Simulation summary

Calculations on WMo in Cmmm (-2% biaxial strain in the (100) plane) with RPBE yield a density of states within about 0.2 eV of the Fermi level of 0.534 states/eV per atom.
Calculations on Ti in Im-3m with PBE yield a density of states within about 0.2 eV of the Fermi level of 2.150 states/eV per atom and a mean Fermi velocity of 3.117 10⁵ m/s.